DFT results

reaction MoHCl(g) + e⁻ → MoH⁻(g) + Cl(g) by r2SCAN-D4//ωB97X-D3(BJ) (remark: not checked against measurements; a ground state's spin is unsure) => thermodynamic energy threshold E_thr at 0 K 3.55 eV
[MoO₄]²⁻ + C₄H₆O₅ ⇌ [MoO₂(C₄H₃O₅)(OH)]²⁻ + H₂O in water, ligand, in any protonation state: L-malate by ωB97M-V/C-PCM//B3LYP-D4 with no outer waters (remark: not checked against measurements, and ωB97M-V/SMD's mean absolute error on binding constants is 8.1 log units) => log10(K_eq) at T = 25 °C 15.4
H-terminated Si(100)-(2×1) (one H per dimer atom), ordered monolayer of the alkene C14H12 (Si-H* + R-CH=CH2 → Si-CH2CH2R*, R = biphenyl-4-yl), 2-molecule cell, 3.38 molecules/nm² by rev-vdW-DF2 (remark: this kind of calculation missed its lab check; such changes were mostly too negative) => surface-dipole contribution to the work function change on coating (vacuum-level step, no band bending) -0.57 eV
O-Ru(CO)₃(tmm·H)* on amorphous TiO₂ (4.1 OH nm⁻²) formed by chemisorption of Ru(tmm)(CO)₃ at a surface O-H site, reaction Ru(CO)3(tmm·H)* + H2 → Ru(CO)2(tmm·H)(H2)* + CO, 1.46 nm² slab cell, gas phase at 10 Pa by transition-state theory on HSE06-D3(BJ)//r2SCAN+rVV10 (remark: not checked against measurements; a lower path may exist; one patch of a glass that a learned potential made; with estimated vibrations) => log10 of the net turnover frequency in s⁻¹ at 150 °C, neglecting competing reactions -13.4, log10 of the net turnover frequency in s⁻¹ at 250 °C, neglecting competing reactions -10.2, log10 of the net turnover frequency in s⁻¹ at 350 °C, neglecting competing reactions -8.0, log10 of the net turnover frequency in s⁻¹ at 450 °C, neglecting competing reactions -6.4
amorphous oxide with a metal composition of In:Ga:Zn = 3:1:2, In atom (bonded to 6 O; 3.56 Å from the defect) at an O vacancy (charge 0; the missing O was bonded to 3 In and 1 Zn; nearest metals Zn at 1.5 Å, In at 2.0 Å, In at 2.4 Å, In at 2.7 Å and In at 3.4 Å) by HSE06 on r2SCAN geometries (remark: such values missed their lab check, which had only other elements; a learned potential made the glass; includes a lasting rearrangement of the glass) => C_Q (e²qQ/h) of ¹¹⁵In -95 MHz
hexafluoroacetylacetone (enol) adsorbed on amorphous SiO2 with 4.1 OH per nm², undissociated, 0.69 molecules/nm² by HSE06-D3//r2SCAN+rVV10 (remark: the same calculation in r2SCAN+rVV10 missed its lab check; one small patch, and a learned potential made the glass; the surface is metastable, as it has a lower form) => adsorbate binding energy E_b (more negative = stronger binding) -0.84 eV
gaseous GeCl3(dmp)⁻, doublet, anion of: trichloro(3-dimethylaminopropyl)germane by ωB97X-D3(BJ) => minimum Ge–Cl distance between central atom and ligand 2.263 Å, largest Ge–Cl separation between centre and ligand 2.422 Å, distance from central Ge to ligand C 1.979 Å, germanium–nitrogen distance 2.775 Å, θ_min(C–Ge–Cl) 96 deg, widest C–Ge–Cl angle 99 deg
amorphous InGaZnO₄ (a-InGaZnO₄), Ga atom (bonded to 4 O; 3.91 Å from the defect) at an O vacancy (charge +2; the missing O was bonded to 2 Ga and 1 Zn; nearest metals Ga at 2.3 Å, Zn at 2.6 Å, Ga at 3.0 Å, Ga at 3.4 Å and Zn at 3.4 Å) by r2SCAN (remark: not checked against measurements; a learned potential made the glass; without the cell's charged background, about 0.2 eV higher per unit of positive charge; with the core hole its sign may differ) => initial-state Ga 1s binding energy relative to the average for gallium in the defect-free film -0.41 eV, initial-state Ga 1s core-level shift (CLS) from the same atom's binding energy in the pristine structure -0.34 eV
P42/nmc tetragonal Hf₀.₅Zr₀.₅O₂, Ca on 3.12% of cation sites, compensating O vacancies on 1.56% of O sites, coherent with the (111) plane of the polar phase at -1% biaxial strain, in its own most stable orientation, one SQS supercell (Zr₁₆Hf₁₅CaO₆₃) by HSE06 on r2SCAN+rVV10 geometries (remark: not checked against measurements; the tetragonal cell is distorted, and is tetragonal only on average) => calculated band-gap energy (counting any defect levels) 5.6 eV
non-crystalline Al₂O₃ carrying 7.2 OH per nm² of surface, surface Al atom (bonded to 4 O, and to O of the adsorbate; 1.7 Å below the adsorbate-free surface's top heavy atom) beside intact adsorbed AlMe2(OiPr), surface coverage 0.90 nm⁻² by r2SCAN ΔSCF on r2SCAN+rVV10 geometries (remark: its lab check passed, but had no case like this; one small patch, and a learned potential made the glass; the surface is metastable, as it has a lower form; its calibration, in a metal, may not carry over; a bond of the surface opens) => aluminum 2p3/2 ionisation energy referred to the adsorbate-free surface's vacuum level after calibration against a single measured line 79.78 eV
RuAl (CsCl-type) Σ9[11̄0](221) STGB with P on Al sites, solute coverage 1.25 atoms/nm² by r2SCAN + Landauer transport (remark: this method missed its lab check on pure metals' clean boundaries; may not be converged) => segregation-induced change in GB specific resistance -0.007 fΩ m², RA 0.843 fΩ m², mean electron reflectivity 53.7 %, Landauer conductance divided by cross-sectional area 0.6375 ×10¹⁵ S/m²
gas-phase dissociation TaCl4(dmae) → TaCl3(dmae) + Cl, dmae: 2-dimethylaminoethoxo by r2SCAN-D4//ωB97X-D3(BJ) (remark: not checked against measurements) => dissociation energy at 0 K 4.10 eV
the gas-phase dissociation GaMe2Cl → GaMe2 + Cl by PBE0-D3(BJ)//ωB97X-D3(BJ) (remark: not checked against measurements) => dissociation energy at 0 K 4.66 eV
the gas-phase dissociation Sb(OEt)2 → Sb(OEt) + OEt by ωB97M-V//ωB97X-D3(BJ) (remark: not checked against measurements; a structure keeps a stray imaginary mode) => dissociation energy at 0 K 2.81 eV
two-atom system of uncharged S and Ba in free space, lowest-lying state found, measured from the free-atom dissociation limit by scalar-relativistic CCSD(T) (remark: not checked against measurements) => interaction potential at an internuclear distance of 0.9 Å 247.3 eV, interaction potential at an internuclear distance of 1 Å 170.0 eV, interaction potential at an internuclear distance of 1.1 Å 117.3 eV, interaction potential at an internuclear distance of 1.2 Å 80.19 eV, interaction potential at an internuclear distance of 1.3 Å 53.68 eV, interaction potential at an internuclear distance of 1.4 Å 35.25 eV
conversion of Ta(NH₃)F₄* to Ta(NH₂)(HF)F₃* on N-terminated ε-TaN(101̄1) by rev-vdW-DF2 (remark: this method puts whole depositions too far uphill) => ΔE of reaction with adsorbates at infinite separation 0.89 eV
bare Ru(10-10), reaction aniline → NHPh* + H* (by N-H scission), 0.92 nm² cell by r2SCAN+rVV10 (remark: r2SCAN+rVV10's magnetism here may be an artefact) => Bader charge of the reacting N atom at the transition state -1.14 e, Bader charge of the reacting H atom at the transition state 0.07 e
interstitial hydrogen in amorphous indium gallium zinc oxide (In:Ga:Zn = 2:1:1), realization no. 7 of the 171-atom cell by HSE06 (relaxed in HSE06) + transition-state theory with r2SCAN prefactors (remark: a learned potential made the glass; the activation energy is too high, to judge by measurements) => log₁₀(D / cm² s⁻¹) in charge state +1 at 100 °C -16.7, log₁₀(D / cm² s⁻¹) in charge state +1 at 200 °C -13.4, log₁₀(D / cm² s⁻¹) in charge state +1 at 300 °C -11.2, log₁₀(D / cm² s⁻¹) in charge state +1 at 400 °C -9.7
pristine GaAs(110) surface, reaction Hf(NMe2)4 → Hf(NMe2)3* + NMe2* (dissociative adsorption), 1.35 nm² surface cell by r2SCAN+rVV10 (remark: the saddle may be that of another motion) => d(Hf–As) at the TS (bond formed) 2.75 Å, d(N–Ga) at the TS (bond formed) 1.89 Å, TS bond length of the Hf–N bond that is cleaved 3.47 Å, lower bound on the imaginary vibrational wavenumber of the transition state 31 cm⁻¹
hydroxylated m-ZrO₂(1̄11) at a bridging OH coverage of 4.5 nm⁻², Cl atom (bonded to Zr of the surface; accepting an H bond from O) of reacted SiHCl3 (split into Cl2HSi (on O and Zr) and Cl (on Zr)), surface coverage 0.75 nm⁻² by r2SCAN on r2SCAN+rVV10 geometries (remark: other products may be lower) => Bader charge on Cl in the ground state -0.74 e, q_Bader(Cl) with the core hole (hole charge included) -0.02 e, number of electrons gained by the adsorbate on core-hole formation from Bader analysis, which overestimates the charge transfer 0.21
SiIN(C(CH₃)(NCH₃))(CH₃) adsorbate on Ni–Si-terminated NiSi(111) by r2SCAN+rVV10//rev-vdW-DF2 (remark: the same calculation in rev-vdW-DF2 missed its lab check) => formation energy against CH₄(g), NH₃(g), SiH₄(g), HI(g) and H₂(g) 1.53 eV
amorphous oxide with a metal composition of In:Ga:Zn = 1:3:2, O atom (bonded to 1 In, 1 Ga and 1 Zn; 3.15 Å from the defect) at interstitial H (charge -1; as a hydroxyl; nearest metals Ga at 2.4 Å, In at 2.7 Å, In at 2.8 Å, Ga at 3.1 Å and Zn at 3.4 Å) by r2SCAN (remark: such values missed their lab check; a learned potential made the glass; metals trap two of the electrons, and in HSE06 such forms are almost never as stable as charge +1) => C_Q(¹⁷O) 6.05 MHz, electric-field-gradient (EFG) asymmetry η 0.30
one Ti atom on defect-free freestanding single-layer GaS, relaxed adsorbed position, 64 atoms per periodic cell of the sheet by HSE06+rVV10 on r2SCAN+rVV10 geometries => highest occupied level relative to vacuum on the atom side -4.08 eV, absolute LUMO level on the vacuum scale, atom side -3.38 eV
the gas-phase dissociation MoO2Cl(OiPr)⁺ → MoO2Cl⁺ + OiPr by ωB97M-V//ωB97X-D3(BJ) (remark: not checked against measurements; the ion is at best metastable) => E_diss at 0 K 3.40 eV
surface reaction SiI₃* → SiI₂* + I* on the Si-terminated IrSi(011) surface (axes b < a < c) by rev-vdW-DF2 (remark: the saddle has no imaginary mode on a rigid slab) => length of the breaking Si-I bond in the transition state 2.86 Å, q_ads(TS), net Bader charge 0.01 e, ΔE_ZPE‡ for the forward reaction 0.00 eV
amorphous In-Ga-Zn oxide (In:Ga:Zn = 2:1:2), O atom (bonded to 1 In and 2 Zn; 3.56 Å from the defect) at an O vacancy (charge 0; the missing O was bonded to 2 In and 2 Zn; nearest metals In at 2.0 Å, In at 2.2 Å, Zn at 2.6 Å, Zn at 3.1 Å and In at 3.7 Å) by LAK on r2SCAN geometries (remark: such values missed their lab check; a learned potential made the glass; it may ionize in a larger cell) => C_Q(¹⁷O) 3.92 MHz
gas-phase dissociative ionization e⁻ + InH(OtBu) → InH + OtBu⁺ (rearranged) + 2 e⁻ by r2SCAN-D4//ωB97X-D3(BJ) (remark: not checked against measurements) => thermodynamic energy threshold E_thr at 0 K 7.94 eV
platinum (Pt) (Fm3̄m), decohesion at a (111) layer of interstitial hydrogen atoms, H areal density 3.72 nm⁻², i.e. 1 per 4 in-plane primitive cells, uncharged cell, interlayer spacing 2.27 Å at the cut by r2SCAN (remark: a lower, probably false magnetic state was set aside) => energy per unit area to pull the two half-crystals rigidly apart by 0.25 Å 0.295 J/m^2, energy per unit area to pull the two half-crystals rigidly apart by 0.45 Å 0.734 J/m^2, energy per unit area to pull the two half-crystals rigidly apart by 0.65 Å 1.170 J/m^2, energy per unit area to pull the two half-crystals rigidly apart by 0.9 Å 1.628 J/m^2, energy per unit area to pull the two half-crystals rigidly apart by 1.4 Å 2.228 J/m^2, energy per unit area to pull the two half-crystals rigidly apart by 2.2 Å 2.634 J/m^2
m-hafnia, hydrogen at an interstitial site neighboring a strontium dopant on a hafnium site, total spin moment of 1 μB in the 0 charge state and 0 μB in the -1 charge state by HISS (remark: one charge is never the lowest (negative U); this method missed its lab check) => E(0/−) - E_VBM 1.40 eV, E_CBM - E(0/−) 5.18 eV
gas-phase reaction SnF3(OH) → SnF3 + OH by a collision-limit estimate on CCSD(T)//PBE0-D3(BJ) (remark: not checked against measurements) => upper-limit estimate of log10(k_∞ / s⁻¹) at T = 200 °C -23.0, upper-limit estimate of log10(k_∞ / s⁻¹) at T = 300 °C -15.9, upper-limit estimate of log10(k_∞ / s⁻¹) at T = 400 °C -11.0
HfCp2 adsorbed on Si-terminated HfSi(210) (axes b < c < a) by RPBE//rev-vdW-DF2 (remark: the same calculation in rev-vdW-DF2 missed its lab check) => formation energy relative to Hf(s), CH₄(g) and H₂(g) 12.03 eV
clean Cu₂O(111), ordered monolayer of the thiol C12H23F3S (R-SH → RS* + H*, R = 12,12,12-trifluorododecyl, H* on a surface anion), 1-molecule cell, 3.23 molecules/nm² by rev-vdW-DF2 (remark: this kind of calculation missed its lab check; such changes were mostly too negative; a non-stoichiometric surface may be more stable; includes a rearrangement of the surface) => surface-dipole contribution to the work function change on coating (vacuum-level step, no band bending) -0.53 eV